compound	case	functional	remark	mass-weighted displacement ΔQ between the charge states (+2/+1) [amu^½ Å]	largest displacement of an atom between the charge states (+2/+1) [Å]
ZnO	As dopant on a Zn site (As(Zn)), net magnetization 1 μB (q = +2), 0 μB (q = +1)	hybrid DFT (HSE06)	one charge is never the lowest (negative U)	6.80	1.12